Simulation summary

Compound & Space group & Theory & Result \\
\hline
monoclinic SnF2 & #12 & HSE06 & computed least direct gap 4.38 eV; computed band gap with spin-orbit coupling 4.14 eV; computed least direct gap with spin-orbit coupling 4.35 eV \\
Ra3SiO5 & I4/mcm & r2SCAN & electron density of states mass 0.32 m_e; effective density of conduction states at 300 K 4.5e+18 per cm³; distance to the next conduction band 0.50 eV; hole mass 1.2 m_e; hole density of states mass 5.9 m_e; effective density of valence states at 300 K 3.6e+20 per cm³ \\
trigonal Cr3SeI4Cl3 & #156 & r²SCAN+U+rVV10 shifted to the HSE06 gap & refractive index at long wavelengths 2.43; electronic permittivity 5.90; refractive index at 589 nm 2.90; birefringence at long wavelengths 0.209; birefringence at 589 nm 0.387; onset of direct absorption at 1 per μm 1.96 eV \\
monoclinic PaTl2Li2Se4 & #12 & HSE06 & computed band gap 2.07 eV \\
triclinic C14H4N4F6 & #2 & r²SCAN+rVV10 & gap slope with pressure -41.2 meV/GPa; computed gap slope with log volume 0.56 eV; computed least direct gap slope with log volume 0.45 eV; hydrostatic bulk modulus 13.6 GPa \\
PbSiTe3 & C2/m & r²SCAN+rVV10 & mean Bader charge (Pb) 0.75 e; mean Bader charge (Si) 0.89 e; mean Bader charge (Te) -0.55 e \\
HgRhF6 & R-3 & r2SCAN & field gradient Vzz (Rh) 24.0 ×10²¹ V/m²; field gradient's asymmetry (Rh) 0.02; field gradient Vzz (F) 17.1 ×10²¹ V/m²; field gradient's asymmetry (F) 0.16 \\
triclinic Co(C2H8N2)(C2O4) & #2 & r²SCAN+rVV10 & electron density of states mass 31 m_e; effective density of conduction states at 300 K 4.2e+21 per cm³; distance to the next conduction band of its spin 0.08 eV; hole mass 38 m_e; hole mass within layers 26 m_e; hole density of states mass 24 m_e \\
Pd2CrSe4 & P4122 & r2SCAN & nearest neighbours (Pd–Se) 2.44 Å; nearest neighbours (Cr–Se) 2.52 Å \\
MnPdPtO6 & P-31c & r2SCAN & Curie Weiss temperature -137 K \\
triclinic NSe2 & #1 & r²SCAN+rVV10 & mean Bader basin volume (N) 18.8 Å³; mean Bader basin volume (Se) 32.4 Å³ \\
MnCoIrSn & F-43m & r2SCAN & electrons per atom (filled shells, Mn 3d) 5.6; band centre from the Fermi level (filled shells, Mn 3d) -2.60 eV; electrons per atom (filled shells, Co 3d) 7.9; band centre from the Fermi level (filled shells, Co 3d) -1.89 eV; electrons per atom (filled shells, Ir 5d) 8.3; band centre from the Fermi level (filled shells, Ir 5d) -3.05 eV \\
trigonal SrB12H12 & #159 & r2SCAN & mean Bader basin volume (Sr) 18.3 Å³; mean Bader basin volume (B) 6.6 Å³; mean Bader basin volume (H) 10.7 Å³ \\
monoclinic C10H18CoN2O8 & #14 & r²SCAN+rVV10 & quadrupole coupling size (Co) 112 MHz; highest NQR line (Co) 23.1 MHz \\
monoclinic In3Ba2Ge2 & #12 & r2SCAN & volume 29.6 Å³/atom \\
monoclinic Ag6W3O20Te4 & #15 & r2SCAN & mean electron effective mass 5.90 m_e \\
monoclinic TaSb2 & #12 & r2SCAN & interband ε2 (0.5 eV) 23; interband ε2 (0.75 eV) 20; interband ε2 (1 eV) 16; interband ε2 (1.25 eV) 15; interband ε2 (1.5 eV) 15; interband ε2 (2 eV) 19 \\
tetragonal Zn3Pt12Ge & #123 & r2SCAN & formation energy -0.34 eV/atom \\
orthorhombic IrCoMo2 & #25 & r2SCAN & nearest neighbours (Mo–Co) 2.65 Å; nearest neighbours (Mo–Ir) 2.66 Å \\
trigonal RhFeKCl6 & #149 & r²SCAN+U+rVV10 & electron density of states mass 9.0 m_e; effective density of conduction states at 300 K 6.8e+20 per cm³; distance to the next conduction band of its spin 0.03 eV; distance to the conduction bottom of the other spin 0.00 eV; hole mass 30 m_e; hole density of states mass 14 m_e \\
C-type Yb2O3 & - & r²SCAN shifted to the HSE06 gap & onset of direct absorption at 10 per μm 4.69 eV; direct absorption at 589 nm 0.00 per μm; efficiency of an ideal solar cell 0.5 μm thick by direct absorption 0.0 % \\
Hf6N & P-31c & r2SCAN & mean Bader basin volume (Hf) 20.9 Å³; mean Bader basin volume (N) 11.6 Å³ \\
Li2TlBi & Fm-3m & r2SCAN & electrons per atom (filled shells, Tl 6s) 1.8; band centre from the valence band top (filled shells, Tl 6s) -6.02 eV; electrons per atom (filled shells, Tl 6p) 1.8; band centre from the valence band top (filled shells, Tl 6p) -2.46 eV; electrons per atom (filled shells, Bi 6s) 1.7; band centre from the valence band top (filled shells, Bi 6s) -10.50 eV \\
trigonal Pb2CaRb3F9 & #164 & r2SCAN & volume 20.5 Å³/atom \\
RbAsPo2 & R-3m & r²SCAN+rVV10 & distance to the next valence band 0.01 eV \\
monoclinic AgP2 & #12 & r2SCAN & reflectance (450 nm) 49 %; reflectance (550 nm) 48 %; reflectance (633 nm) 47 %; reflectance (650 nm) 47 % \\
orthorhombic Li2Se2O7 & #62 & r2SCAN & electrons per atom (filled shells, Se 4p) 1.5; band centre from the valence band top (filled shells, Se 4p) -5.26 eV; electrons per atom (filled shells, O 2p) 4.9; band centre from the valence band top (filled shells, O 2p) -2.16 eV \\
hexagonal NiFe3Mo2 & #194 & r2SCAN & mean Bader basin volume (Mo) 15.0 Å³; mean Bader basin volume (Fe) 11.1 Å³; mean Bader basin volume (Ni) 11.8 Å³ \\
Pt3Ge & Imma & r2SCAN & reflectance (450 nm) 58 %; reflectance (550 nm) 61 %; reflectance (633 nm) 60 %; reflectance (650 nm) 60 % \\
Mo5Fe & Cmmm & r2SCAN & electrons per atom (filled shells, Mo 4d) 5.2; band centre from the Fermi level (filled shells, Mo 4d) -2.83 eV; electrons per atom (filled shells, Fe 3d) 6.5; band centre from the Fermi level (filled shells, Fe 3d) -3.05 eV \\
Ca2NbN3 & Cmc21 & r2SCAN & field gradient Vzz (Ca) -0.151 ×10²¹ V/m²; field gradient's asymmetry (Ca) 0.62; quadrupole coupling size (Ca) 0.149 MHz; highest NQR line (Ca) 0.031 MHz; field gradient Vzz (Nb) 12.0 ×10²¹ V/m²; field gradient's asymmetry (Nb) 0.14 \\
triclinic C18H34MnN4O14 & #2 & r²SCAN+rVV10 & mean Bader basin volume (N) 15.4 Å³; mean Bader basin volume (H) 4.1 Å³; mean Bader basin volume (Mn) 9.9 Å³; mean Bader basin volume (C) 8.8 Å³; mean Bader basin volume (O) 17.4 Å³ \\